Computed values

Nb2SnVS8 in Pmm2 / rVV10 / ΔHf -0.80 eV per atom
Sr2MgBi2 in Cmc21 / B3LYP / computed band-gap energy 1.52 eV
YScZr6Cu4 in Amm2 / MACE-MPA-0 (machine-learned potential) / energy relative to the ordered I4mm structure 0.527 meV/atom
SbS2 in C2/m, initial space group C2/m / r2SCAN+D3(BJ) / shortest Sb nearest-neighbor distance 2.464 angstrom
Pd7Al in Fm-3m / PET-MAD-S 1.6 (machine-learned potential) / ΔHf -0.31 eV per atom
C6H14Cl4CoSb2 in P21/c / r2SCAN+D3(BJ) / ρ 2.553 g/cc / mean nearest-neighbor separation 1.391 angstrom / unit-cell edge length a 10.03 angstrom / b 7.160 angstrom / lattice constant c 19.27 angstrom / ∠(a, c) of the conventional cell 94.23 deg
CaInVF6 in P312, +2% uniaxial strain along [0001], other dimensions held / hybrid DFT (HSE06) / computed band-gap energy 3.48 eV
Mo5Ge3 in I4/mcm, -1.5% strain applied along the [001] axis / PET-OMAD-S (machine-learned potential) / E(ε) − E(0) 3.352 meV/atom / uniaxial normal stress (compression negative) -4.919 GPa